rhombohedral CdAlAsSe in R3m / r²SCAN / isotropic shear modulus μ (Hill approximation): 28.40 GPa / isotropic Young's modulus in the Voigt–Reuss–Hill (VRH) scheme: 74.12 GPa / c11: 103.9 GPa / c12: 40.87 GPa / c13: 38.89 GPa / c33: 126.2 GPa
rhombohedral IrCo3Ni in R3m / MACE-MPA-0 (machine-learned potential) / isotropic shear modulus μ (Hill approximation): 111.8 GPa / isotropic Young's modulus in the Voigt–Reuss–Hill (VRH) scheme: 288.0 GPa / c11: 429.8 GPa / c12: 171.1 GPa / c13: 116.0 GPa / c33: 380.9 GPa
orthorhombic Cd2ZnSeTe2 in Cmc21 / PET-MAD-S 1.6+D3(BJ) (machine-learned potential) / isotropic shear modulus μ (Hill approximation): 16.63 GPa / isotropic Young's modulus in the Voigt–Reuss–Hill (VRH) scheme: 44.51 GPa / Voigt-Reuss-Hill Poisson ratio ν_VRH: 0.338 / speed of sound (longitudinal, polycrystalline): 3.436 km s⁻¹ / isotropic aggregate VS: 1.698 km s⁻¹ / elastic Debye temperature θD: 182.7 K
monoclinic Al2TaNbO8 in P2 / MACE-MPA-0+D3(BJ) (machine-learned potential) / isotropic shear modulus μ (Hill approximation): 88.95 GPa / isotropic Young's modulus in the Voigt–Reuss–Hill (VRH) scheme: 231.8 GPa / maximum zone-centre vibrational frequency of the computational cell: 812.1 cm^-1 / Voigt-Reuss-Hill Poisson ratio ν_VRH: 0.303 / speed of sound (longitudinal, polycrystalline): 7.141 km s⁻¹ / isotropic aggregate VS: 3.796 km s⁻¹
monoclinic Rb2CaSn2Se4 in C2/m / PET-OMat-S (machine-learned potential) / isotropic shear modulus μ (Hill approximation): 9.11 GPa / isotropic Young's modulus in the Voigt–Reuss–Hill (VRH) scheme: 23.70 GPa / Voigt-Reuss-Hill Poisson ratio ν_VRH: 0.301 / speed of sound (longitudinal, polycrystalline): 2.751 km s⁻¹ / isotropic aggregate VS: 1.468 km s⁻¹ / elastic Debye temperature θD: 151.7 K
tetragonal CaCu4Zn2 in I4/mmm / PET-OMAD-S (machine-learned potential) / isotropic shear modulus μ (Hill approximation): 36.64 GPa / isotropic Young's modulus in the Voigt–Reuss–Hill (VRH) scheme: 97.14 GPa / c11: 143.8 GPa / c12: 81.51 GPa / c13: 51.38 GPa / c33: 178.7 GPa
trigonal Hf2STe3 in P-3m1 / MACE-MPA-0+D3(BJ) (machine-learned potential) / isotropic shear modulus μ (Hill approximation): 19.91 GPa / isotropic Young's modulus in the Voigt–Reuss–Hill (VRH) scheme: 47.84 GPa / c11: 80.45 GPa / c12: 12.29 GPa / c13: 10.81 GPa / c33: 32.74 GPa
tetragonal Nb2TiGe2 in P4/mbm / SevenNet-0 (machine-learned potential) / isotropic shear modulus μ (Hill approximation): 40.44 GPa / isotropic Young's modulus in the Voigt–Reuss–Hill (VRH) scheme: 111.7 GPa / c11: 214.9 GPa / c12: 127.6 GPa / c13: 133.8 GPa / c33: 195.8 GPa